DFT results

[SevenNet-0+D3(BJ) (machine-learned potential)] Mo2O2Br7Cl (P1) (remark: doubtful): energy of mixing ΔE_mix (reference states: MoOCl4 and MoOBr4, both in space group I4) = -1.351 meV/atom
[LDA] MoOBr2Cl2 (P1) (remark: doubtful: it includes the strain energy of another functional's geometry): energy of mixing ΔE_mix (reference states: MoOCl4 and MoOBr4, both in space group I4) = -0.431 meV/atom